First-principles data

TaMo (#221), on the lattice of WMo; GGA-PBEsol; compression modulus: 303 GPa
Ti4V2CN (P-3m1); SevenNet-0 (machine-learned potential) (remark: doubtful: the cell is unstable against strain in DFT); compression modulus: 154 GPa